Computed values

crystal; symmetry; theory; result
Ba4AgBi8; Pmm2; r2SCAN+rVV10; resistivity times mean free path along worst axis 503 ×10⁻¹⁶ Ω m²
CoRh2Ir; I-4m2; r2SCAN; "resistivity times mean free path along worst axis 7.46 ×10⁻¹⁶ Ω m²; spin polarisation of current -27 %"
Y6Cu8P8O3; C222; r2SCAN; resistivity times mean free path along worst axis 133 ×10⁻¹⁶ Ω m²
SrRuZn2Ga; P4/mmm; r2SCAN; resistivity times mean free path along worst axis 25.6 ×10⁻¹⁶ Ω m²
PrYbSe3; Cmcm; r2SCAN+rVV10; resistivity times mean free path along worst axis 385 ×10⁻¹⁶ Ω m²
Sr3Pt7In2; R-3m; r2SCAN; resistivity times mean free path along worst axis 24.5 ×10⁻¹⁶ Ω m²
MgHf2FeIr2Al2; P-4m2; r2SCAN; resistivity times mean free path along worst axis 26.3 ×10⁻¹⁶ Ω m²
RuRhPt; Imm2; r2SCAN; resistivity times mean free path along worst axis 6.08 ×10⁻¹⁶ Ω m²